Calculated properties

Q: What does HSE06 give for an interstitial Be atom in diamond cubic Si (charge +1, spin 1/2, about D3d symmetry, nucleus: Si with 4 Si at 2.35 to 2.36 Å, 3.56 Å from the atom with the most spin, mean of 6 alike) (remark: the isotropic part lacks core polarization)?
A: The isotropic ²⁹Si hyperfine parameter A_iso is -28.6 MHz and the ²⁹Si anisotropic HFCC A_aniso (A∥ = A_iso + 2A_aniso) is -1.73 MHz.